Computed values

We ran LAK on r2SCAN geometries on the 48 Zn atoms in amorphous In-Ga-Zn oxide (In:Ga:Zn = 1:1:4) (defect-free, quenched sample 1) (remark: such values missed their lab check; a learned potential made the glass) and found that its mean absolute ⁶⁷Zn NQCC (C_Q) over all Zn nuclei is 19.3 MHz, its average absolute nuclear quadrupole coupling constant (C_Q) of ⁶⁷Zn for the 38 sites with 4-fold oxygen coordination is 19.1 MHz and its average absolute nuclear quadrupole coupling constant (C_Q) of ⁶⁷Zn for the 9 sites with 5-fold oxygen coordination is 16.7 MHz.